compound & symmetry & case & method & substitution energy [eV] \\
\hline
Mg4LaY & F-43m, No. 216 & Hf atom occupying an Y lattice site, 1 out of 8 & r²SCAN & 1.61 \\
Mg5P8 & C2/m & Na substituting for Mg (site 3 of 3), 1 in 20 & GGA-PBEsol & 1.26 \\
BaAg3Te3 & R-3, No. 148 & Se atom occupying a Te lattice site, 1 out of 12 & HSE & -0.11 \\
Zn3In2Ge3N8 & Pm, No. 6 & O atom occupying a N lattice site (site 2 of 8), 1 out of 16 & SevenNet-0+D3(BJ) (machine-learned potential) & -1.63 \\